DFT results

Formula, Functional, Remark, Result
melt-quenched amorphous AlSiHfOx (Al:Si:Hf = 48:38:14), r²SCAN with HSE06's shift, a learned potential made the glass, calculated Tauc band gap 6.217 eV; n (λ = 633 nm) 1.655
"melt-quenched amorphous Sb–Te–Se (34 at.% Sb, 39 at.% Te and 27 at.% Se)", r²SCAN with HSE06's shift, "a learned potential made the glass; this method failed a lab check: Tauc gap, between like materials", calculated Tauc band gap 0.853 eV
"melt-quenched amorphous Si-Ca-O-N (cation ratio Si:Ca = 73:27, N/(N+O) = 0.59)", r²SCAN with HSE06's shift, a learned potential made the glass, calculated Tauc band gap 4.747 eV; n (λ = 633 nm) 1.863
melt-quenched amorphous silicon germanium oxide (Si0.68Ge0.32O2), r²SCAN with HSE06's shift, a learned potential made the glass, calculated Tauc band gap 5.871 eV; n (λ = 633 nm) 1.503
melt-quenched amorphous HfSiMgTiOx (Hf:Si:Mg:Ti = 45:28:18:9), r²SCAN with HSE06's shift, a learned potential made the glass, calculated Tauc band gap 4.362 eV; n (λ = 633 nm) 1.894
"melt-quenched amorphous Ge–As–Se (8 at.% Ge, 10 at.% As and 82 at.% Se)", r²SCAN with HSE06's shift, "a learned potential made the glass; this method failed a lab check: Tauc gap, between like materials", calculated Tauc band gap 1.631 eV
melt-quenched amorphous HfScOx (Hf:Sc = 53:47), r²SCAN with HSE06's shift, a learned potential made the glass, calculated Tauc band gap 5.434 eV; n (λ = 633 nm) 2.086
"melt-quenched amorphous Ge–As–Se (30 at.% Ge, 5 at.% As and 65 at.% Se)", r²SCAN with HSE06's shift, "a learned potential made the glass; this method failed a lab check: Tauc gap, between like materials", calculated Tauc band gap 1.545 eV
"melt-quenched amorphous Ge–As–Se (10 at.% Ge, 15 at.% As and 75 at.% Se)", r²SCAN with HSE06's shift, "a learned potential made the glass; this method failed a lab check: Tauc gap, between like materials", calculated Tauc band gap 1.658 eV
melt-quenched amorphous SiZnBOx (Si:Zn:B = 36:34:30), r²SCAN with HSE06's shift, a learned potential made the glass, calculated Tauc band gap 4.796 eV; n (λ = 633 nm) 1.602
amorphous As39Se61, r²SCAN with HSE06's shift, "a learned potential made the glass; this method failed a lab check: Tauc gap, between like materials", calculated Tauc band gap 1.535 eV
amorphous Al62Hf26Ba12 oxide, r²SCAN with HSE06's shift, a learned potential made the glass, calculated Tauc band gap 5.767 eV; n (λ = 633 nm) 1.803
"melt-quenched amorphous Ge–As–Se (14 at.% Ge, 12 at.% As and 74 at.% Se)", r²SCAN with HSE06's shift, "a learned potential made the glass; this method failed a lab check: Tauc gap, between like materials", calculated Tauc band gap 1.811 eV
melt-quenched amorphous zirconium aluminum oxide (Al/(Zr+Al) = 0.1), r²SCAN with HSE06's shift, a learned potential made the glass, calculated Tauc band gap 5.107 eV; n (λ = 633 nm) 2.140
melt-quenched amorphous SiZrAlOx (Si:Zr:Al = 66:25:9), r²SCAN with HSE06's shift, a learned potential made the glass, calculated Tauc band gap 5.962 eV; n (λ = 633 nm) 1.660
amorphous Ta44Ti39Ge17 oxide, r²SCAN with HSE06's shift, a learned potential made the glass, calculated Tauc band gap 4.349 eV; n (λ = 633 nm) 2.139